formula, symmetry, method, remark, excess enthalpy over a mechanical mixture of P-31m ZrHf2Se6 and P-31m ZrHf2S6 [meV per atom]
Hf2S5SeZr, "Cm, #8", HSE06+D3(BJ), doubtful: it includes the strain energy of another functional's geometry, 2.001